First-principles data

Q: What does the study of doping limits (r2SCAN, against HSE06's band edges) give for CuGe2N3 in Cmc21?
A: The n-type doping limit below the conduction-band bottom is 1.18 eV.

Task: estimate the the study of doping limits (r2SCAN, against HSE06's band edges) result for orthorhombic cesium zirconate (Cs2ZrO3) in #63.
Answer: n-type doping limit below the conduction-band bottom 0.81 eV

Q: What does the study of doping limits (r2SCAN+rVV10, against HSE06's band edges) give for CaY3ZnInSe8 in Pmc21?
A: The n-type doping limit below the conduction-band bottom is 0.82 eV, the p-type doping limit above the valence-band top is 1.05 eV and the lower doping limit is 0.82 eV.

Task: estimate the the study of doping limits (r2SCAN, against HSE06's band edges) result for orthorhombic Ga2Sn2S5 (gallium tin sulfide) in #33.
Answer: n-type doping limit below the conduction-band bottom 0.75 eV, p-type doping limit above the valence-band top 0.27 eV and lower doping limit 0.27 eV

Q: What does the study of doping limits (r2SCAN+rVV10, against HSE06's band edges) give for chalcopyrite lithium indium telluride?
A: The n-type doping limit below the conduction-band bottom is 0.46 eV.

Q: What does the study of doping limits (r2SCAN, against HSE06's band edges) give for monoclinic PbTi2O6 (lead titanium oxide) in #12?
A: The n-type doping limit below the conduction-band bottom is -0.50 eV and the p-type doping limit above the valence-band top is 1.30 eV.

Q: What does the study of doping limits (r2SCAN+rVV10, against HSE06's band edges) give for orthorhombic Cd3TeSe2 in #43?
A: The n-type doping limit below the conduction-band bottom is -0.68 eV, the p-type doping limit above the valence-band top is -0.09 eV and the lower doping limit is -0.68 eV.

Task: estimate the the study of doping limits (r2SCAN, against HSE06's band edges) result for monoclinic Bi4B6O15 in #15.
Answer: n-type doping limit below the conduction-band bottom 1.48 eV